Computed values

GaNbO4 (gallium niobate) [Cmcm] | r2SCAN | electron band mass 0.91 m_e
BiInSb2Se6 [R3m] | rVV10 | formation energy from the elements -0.34 eV per atom
LiRbCl2 [P4/nmm] | LDA (VWN) | theoretical Eg^dir 4.846 eV
W2TiO8 [P-3m1], at the lattice parameters of HfW2O8 | PET-OMat-S+D3(BJ) (machine-learned potential) | wavenumber of the lowest-lying optical phonon at the Brillouin zone centre (negative if imaginary) 58.65 cm^-1
Cd7S2Te5 [R3m] | r2SCAN | wavenumber of the lowest-lying optical phonon at the Brillouin zone centre (negative if imaginary) 17.26 cm^-1 | κl,avg (300 K) 3.237 W/(m·K) | 300 K lattice thermal conductivity (LTC) transverse to the c axis 3.338 W/(m·K) | c-axis lattice thermal conductivity at 300 K 3.034 W/(m·K) | mean κ_lat of the monoisotopic crystal at T = 300 K 3.273 W/(m·K)
MgPd5 [Cmmm] | PET-MAD-S 1.6 (machine-learned potential) (remark: without LO-TO splitting) | top zone-centre optical mode 267 cm^-1
Y2ZnAl [Amm2] | PET-MAD-S 1.6 (machine-learned potential) (remark: without LO-TO splitting) | top zone-centre optical mode 278 cm^-1
YKSe2 [P-3m1] | r2SCAN | wavenumber of the lowest-lying optical phonon at the Brillouin zone centre (negative if imaginary) 83.06 cm^-1 | ⟨ε∞⟩ 4.864 | static refractive index n(0) averaged over directions 2.205 | birefringence Δn (ne − no) -0.279
Ge7S5Se2 [R-3m] | r2SCAN | crystal density 4.819 g/cm3 | ⟨dNN⟩ 2.720 Å | unit cell dimension a 3.862 Å | lattice constant c 66.16 Å | mean Ge-site bond distance (CN = 6) 2.730 Å
Ag2CaSnS4 [I-42m] | SevenNet-0+D3(BJ) (machine-learned potential) (remark: doubtful: it relaxed to a cell whose proportions differ from the given one's by over 8%) | elastic stiffness c44 7.13 GPa | νH 0.429
Ga2Fe2YC [P4/mmm] | PBEsol | formation energy from the elements -0.43 eV per atom
CuRh3Ca2 [R-3m] | PBEsol (remark: without LO-TO splitting) | top zone-centre optical mode 266 cm^-1
ZrHfPb2O6 [P1] | HSE06 | average volume per atom 14.5 Å3/atom
CdLiRbS2 [I-4m2] | PET-MAD-S 1.6+D3(BJ) (machine-learned potential) | wavenumber of the lowest-lying optical phonon at the Brillouin zone centre (negative if imaginary) 56.26 cm^-1
Hf2ZrCaO7 [C2] | r2SCAN | wavenumber of the lowest-lying optical phonon at the Brillouin zone centre (negative if imaginary) 47.75 cm^-1 | ⟨ε∞⟩ 3.563 | static refractive index n(0) averaged over directions 1.888
Cd2Mg2CsP3 [P4mm] | PBEsol | elastic stiffness c13 13.98 GPa | elastic stiffness c33 43.74 GPa | elastic stiffness c44 11.72 GPa | νH 0.248 | aggregate compressional wave velocity VP 3.776 km s⁻¹ | polycrystalline transverse sound velocity 2.187 km s⁻¹
RuSi [P4/nmm] | PBEsol | density of states within about 0.2 eV of the Fermi energy 0.530 states/eV per atom | average vF 3.457 10⁵ m/s | Voigt–Reuss–Hill shear modulus 84.66 GPa | E_VRH 225.8 GPa | elastic stiffness c11 299.2 GPa | elastic stiffness c12 243.0 GPa
In4CdP4Se [R3m] | M08-HX | theoretical Eg^dir 3.387 eV
HfTiS4 [P-6m2] | rVV10 (remark: without LO-TO splitting) | top zone-centre optical mode 370 cm^-1
GaAgSeTe [Cc], at a pressure of 3 GPa | PBEsol | wavenumber of the lowest-lying optical phonon at the Brillouin zone centre (negative if imaginary) 16.62 cm^-1
D022 Pd3V [I4/mmm], biaxial ε∥ = -1%, (001) plane | PBEsol+DMFT | largest long-lived d-shell local moment in the paramagnetic state 1.037 Bohr magnetons | maximum instantaneous local moment of a d shell 2.198 Bohr magnetons | ratio of the quasiparticle effective mass to the band mass 1.794
CsPbCl3 [Pm-3m], on the lattice of CsYbCl3 | M06-SX | theoretical Eg^dir 2.164 eV
CdZnBa [C2/m] | HISS | average volume per atom 29.5 Å3/atom
CdHg3Te4 [Amm2], +1.8% shear strain between [001] and [100] | Stillinger-Weber (force field) | strain energy 0.647 meV atom⁻¹ | shear stress τ 0.344 GPa
MoV2O8 [Cmm2], +2% strain along [001], no Poisson relaxation | LDA | theoretical bandgap energy 0.88 eV
Hg5Se2Te3 [R3m], -0.75% uniaxial strain along [1-100] | r2SCAN | wavenumber of the lowest-lying optical phonon at the Brillouin zone centre (negative if imaginary) 15.18 cm^-1
ZnHg5MgTe7 [R3m] | MACE-MPA-0 (machine-learned potential) | elastic stiffness c44 12.02 GPa | νH 0.324 | aggregate compressional wave velocity VP 2.883 km s⁻¹ | polycrystalline transverse sound velocity 1.472 km s⁻¹ | elastic-constant Debye temperature TD 149.2 K
Mo5Nb3 [P-4m2] | PET-OMAD-S (machine-learned potential) | Voigt–Reuss–Hill shear modulus 71.48 GPa | E_VRH 193.3 GPa | elastic stiffness c11 307.6 GPa | elastic stiffness c12 198.6 GPa | elastic stiffness c13 147.7 GPa | elastic stiffness c33 358.1 GPa
As2O2Te [I4/mmm] | r²SCAN+D3(BJ)-ATM | formation energy from the elements -0.35 eV per atom
CuNb2 [P2_1/m] | PET-MAD-S 1.6 (machine-learned potential) | wavenumber of the lowest-lying optical phonon at the Brillouin zone centre (negative if imaginary) 88.09 cm^-1
Zr3GeO8 [I-42m], +0.75% shear strain between [001] and [110] | PBEsol (remark: without LO-TO splitting) | top zone-centre optical mode 736 cm^-1
NbHfCN [P-6m2] | PBEsol | elastic stiffness c33 589.0 GPa | elastic stiffness c44 128.7 GPa | νH 0.259 | aggregate compressional wave velocity VP 6.813 km s⁻¹ | polycrystalline transverse sound velocity 3.886 km s⁻¹ | elastic-constant Debye temperature TD 573.9 K